Simulation summary

Mn1 Pt6 Ta1 in No. 123 by r2SCAN => G-modulus 102 GPa, Young's modulus (Y) 270 GPa, ν 0.32, crystal density 19 g/cm³, inverse volume compressibility 249 GPa, Ranganathan–Ostoja-Starzewski anisotropy index 0.39
Ag4Sn2Te5 in R-3m by HSE06 => theoretical E_g^SOC 0.00 eV
Ba2 Ga1 N1 Sb1 in No. 11 by r²SCAN+rVV10 => perceptual lightness L* 62, a* (CIELAB colour) 1, CIELAB b* -5, chroma C* 5
Cs3Bi(PO4)2 in P-3m1 by r²SCAN shifted to the HSE06 gap => ordinary refractive index at 589 nm 1.77, index of refraction for c-polarized light (589 nm) 1.75
ordered Mg₀.₄Cd₀.₆Se in No. 119 by r²SCAN+rVV10 => energy separation between the two highest valence bands 0.00 eV
Li2 Pa1 Se4 Ti1 in No. 10 by r2SCAN => ħω_p 0.35 eV, root-mean-square Fermi velocity 1.89 ×10⁵ m/s, ρλ 804 ×10⁻¹⁶ Ω m², min. plasma freq. 0.07 eV, ω_p,max 0.51 eV, ρλ along the most favorable axis 375 ×10⁻¹⁶ Ω m²
Au5 Ni1 Zn6 in No. 71 by r2SCAN => ħω_p 7.75 eV, root-mean-square Fermi velocity 11.2 ×10⁵ m/s, ρλ 9.48 ×10⁻¹⁶ Ω m², min. plasma freq. 7.34 eV, ω_p,max 8.03 eV, ρλ along the most favorable axis 8.93 ×10⁻¹⁶ Ω m²
Ag4 F12 K3 in No. 204 by r2SCAN => perceptual lightness L* 92, a* (CIELAB colour) -6, CIELAB b* 15, chroma C* 16
C2 Co1 Sm1 in No. 9 by r2SCAN => G-modulus 93.4 GPa, Young's modulus (Y) 238 GPa, ν 0.28, crystal density 7.75 g/cm³, inverse volume compressibility 175 GPa, Ranganathan–Ostoja-Starzewski anisotropy index 0.25
Al1 Nb6 Sn1 in No. 38 by r2SCAN => Bader partial charge averaged over Nb sites 0.20 e, Bader partial charge averaged over Al sites -0.19 e, Bader partial charge averaged over Sn sites -0.98 e
As8 Pd3 Pt1 in No. 148 by r2SCAN => nearest-neighbour spacing d(As–As) 2.42 Å, closest Pd–As contact distance 2.51 Å, closest Pt–As contact distance 2.51 Å
Ag1 Ca2 O6 Os1 in No. 146 by r2SCAN => mean Bader atomic volume of silver 18.1 Å3, mean Bader atomic volume of calcium 12.0 Å3, mean Bader atomic volume of osmium 9.7 Å3, mean Bader atomic volume of oxygen 13.7 Å3